DFT results

r²SCAN+rVV10 gives YTe3 (Cmcm) a heat of formation of -1.1 eV/atom.